At the PBEsol on HSE06 geometries level, Cu on Zn's site next to a vacancy of Zn in wurtzite ZnO in P63mc (charge -2, spin 1/2, about Cs symmetry, nucleus: Zn with 4 O at 1.88 to 2.01 Å, 3.16 Å from the atom with the most spin, mean of 2 alike) (remark: the isotropic part lacks core polarization) shows a ⁶⁷Zn Fermi contact parameter a of -6.37 MHz and an axial component (A∥ − A$_{iso}$)/2 of the ⁶⁷Zn hyperfine tensor of -0.91 MHz.